DFT results

| Formula | Case | Method | Remark | Result |
|---|---|---|---|---|
| (101) face of α-cristobalite (SiO<sub>2</sub>) bearing 4.9 single silanols (≡Si–OH) per square nanometre | reaction O-H* + NbCl5 → O-NbCl4* + HCl (first ligand exchange), simulation cell of area 1.63 nm² | r2SCAN+rVV10 | not checked against measurements | pre-reaction adsorption energy (negative = energetically favorable) -1.08 eV; ΔE<sub>rxn</sub> (separated reactants → separated products) -0.49 eV; reaction energy from separated reactants to separated products at the most favorable site found -0.55 eV; net energy change for adsorption plus surface reaction, starting from separated reactants and excluding product desorption -0.97 eV; volatile by-product desorption energy 0.48 eV |
| H/Si(001)-(2×1) with rebonded SB-type steps | reaction SiHCl(g) + H* → SiH2Cl* (insertion in a surface bond) at a surface Si atom that is rebonded to a step, surface supercell of 4.73 nm² | r2SCAN+rVV10 | not checked against measurements | ΔE<sub>ads</sub> before reaction (negative if bound) -1.21 eV; energy of reaction from isolated reactants to product, at the best site identified -2.57 eV |